{"compound": "Ca3SnF2", "space_group": "Cmcm", "system": "(001) plane strained biaxially by -0.8%", "method": "r2SCAN meta-GGA", "lowest optical phonon at the zone centre (negative if imaginary) [cm⁻¹]": 48.00}